Compound & System & Functional & Remark & ε$_{vert}$(0→-1) − E$_{VBM}$(monoclinic HfO$_2$) [eV] & Reorganisation energy released in charge state -1 after vertical charge transition from 0 [eV] & ε$_{vert}$(-1→0) − E$_{VBM}$(monoclinic HfO$_2$) [eV] & Reorganisation energy released in charge state 0 after vertical charge transition from -1 [eV] & Configuration coordinate displacement ΔQ for the 0/-1 transition [amu^½ Å] \\
\hline
H interstitial near the m-HfO$_2$(001)/a-SiO$_2$ interface & 0.6 Å into the monoclinic HfO2 from interface 2, bonded to 1 O at charge +2, bonded to 1 Hf + 1 Si at charge -1 & HSE06 & one site in one model; a metastable level; a lower state of another sort isn't counted; the H stays a proton, with its electrons on the stack's own atoms; its depth differs with its charge; this method missed its lab check; includes rebonding & 5.76 & 2.51 & 0.36 & 2.89 & 8.2 \\